DFT results

intermetallic BaMg6Sn6 in Immm, no. 71 / DFT (r2SCAN) / ρλ along the worst axis: 33.4 ×10⁻¹⁶ Ω m²
intermetallic La2Ni3Ru in R-3m, no. 166 / DFT (r2SCAN) / real part of the dielectric constant at a wavelength of 633 nm: -3.2 / imaginary part of the dielectric function at 633 nm: 24